Simulation summary

compound	system	theory	remark	result
SiO2(101) (α-cristobalite, 4.9 single silanols/nm²)	band of the antisymmetric Si-O stretch of O bonded to two Si (one mode per cell) at the reacting site after the step O-H* + SiPh(OMe)3 → O-SiPh(OMe)2* + MeOH, lateral cell size 1.6 nm²	PBEsol	not checked against measurements; the product may have lower forms; rough, from few k-points	sum of the two in-plane components of the infrared intensity per cell 17 km/mol
clean (2 × 1) Si(001) surface	band of the symmetric stretch of H bonded to two Si (one mode per cell) at the reacting site after the step Si2H6(g) → Si2H5* + H* (at the two atoms of one dimer (bare Si and bare Si)), lateral cell size 2.4 nm²	PBEsol	not checked against measurements; the product may have lower forms; rough, from few k-points	sum of the two in-plane components of the infrared intensity per cell 42 km/mol
NH2/NH-terminated β-Si3N4(0001) (6.0 NH2 nm⁻², 6.0 NH nm⁻²)	band of the twist of NH2 bonded to two Si (mixed with the Mo-N stretch of N bonded to Mo and Si; Si-N stretch of N bonded to Mo and Si; the lower in wavenumber of 2 such; one mode per cell) at the reacting site after the step N-H* + MoF6 → N-MoF5* + HF, lateral cell size 1.5 nm²	rev-vdW-DF2	not checked against measurements; the product may have lower forms	IR intensity per cell with the field normal to the surface 210 km/mol